Calculated properties

formula	symmetry	case	method	density of states within about 0.2 eV of the Fermi level [states/eV per atom]
ZrCu2Sn	P63/mmc	-3.6% biaxial strain in the (0001) plane	SCAN	0.131